Calculated properties

LDA predicts that W2NbTaO8 (No. 6) (remark: doubtful: it includes the strain energy of another functional's geometry) has a ΔH_f of -2.62 eV per atom. PET-OMAD-S (machine-learned potential) gives InAg2 (No. 25) (-1.2% biaxial strain in the (100) plane) a total energy per atom referenced to zero strain of 1.606 meV per atom and a mean in-plane stress (negative in compression) of -1.091 GPa. PBE predicts that Mo3TiN2 (No. 44) (+1% biaxial strain in the (001) plane) has a unit-cell parameter a of 4.287 angstrom, a lattice parameter b of 4.305 angstrom, a unit-cell edge length c of 7.918 angstrom, a mass density of 8.265 g/cm3, an average distance from each atom to its closest neighbor of 2.079 angstrom and a minimum distance from Mo to its nearest neighbors of 2.082 angstrom. HSE06@PBE gives NaP2BiSe6 (No. 4) (-0.5% biaxial strain in the (001) plane) a calculated minimum vertical band gap of 2.558 eV.